Simulation summary

Task: estimate the ωB97M-V//r2SCAN+rVV10 with a CCSD(T) cluster correction result for the reaction O-SiMe2(NMe2)* + H2O → O-SiMe(NMe2)(OH)* + CH4 (co-reactant's ligand exchange; following O-H* + SiMe2(NMe2)2 → O-SiMe2(NMe2)* + HNMe2; the grafted Si is bonded to one O of the surface) on α-cristobalite SiO2(101) terminated by 4.9 non-geminal single silanol groups per nm² (in-plane supercell area 1.63 nm²) (remark: not checked against measurements).
Answer: reactant adsorption energy (negative if bound) -0.69 eV, energy of the separated products relative to the separated reactants -1.12 eV, reaction energy ΔE, separated reactants → adsorbed products (before desorption) -1.30 eV and E_des (product) 0.18 eV

Q: What does RPBE//r2SCAN+rVV10 give for the reaction GeH4(g) → GeH3* + H* (dissociative adsorption) at two neighbouring top atoms (bare Si and bare Si) on otherwise H-terminated Si(111) (in-plane supercell area 1.15 nm²) (remark: not checked against measurements)?
A: The reactant adsorption energy (negative if bound) is 0.02 eV and the E(product) − E(separated reactants) is -2.17 eV.